DFT results

a-SiO2 with a surface OH coverage of 4.1 per nm², reaction O-H* + Ru(EtCp)2 → O-Ru(EtCp)* + EtCpH (Ru(EtCp)2 = bis(ethylcyclopentadienyl)ruthenium) at a full inhibitor layer of butyl(dimethylamino)dimethylsilane (bound by SiMe2(nBu)(NMe2) + H* → SiC6H15* + C2H7N; 2.1 per nm²), supercell area 1.45 nm², p_gas = 10 Pa by transition-state theory on HSE06-D3(BJ)//r2SCAN+rVV10 (remark: not checked against measurements; an unconfirmed saddle; one patch of a glass that a learned potential made; the slab has a lower form; with estimated vibrations) => Arrhenius activation energy of the reaction from the adsorbed state at 250 °C 2.92 eV, log k (base 10, k in s⁻¹) for the surface reaction from the adsorbed state at 250 °C -17.0, log10 kr (reverse reaction, kr in s⁻¹) at 250 °C 8.0, lg of the reactive collision probability at the surface at 250 °C -28.9